Calculations on a zero-bias junction of FE Hf0.5Zr0.5O2(001) (Pca2_1) with Ti-terminated TiN(111) on both sides (8 cation planes thick, ordered alloy, rock-salt TiN strained to fit the film, abrupt single-domain model, polarization counted from cubic fluorite, with Sc in place of all the outermost cations and 1/2 O removed for each outermost cation at its top interface) with spin-polarized r²SCAN+rVV10 on geometries relaxed without spin (remark: not checked against measurements) yield a Eup − E_down per unit area of -0.57 J/m2.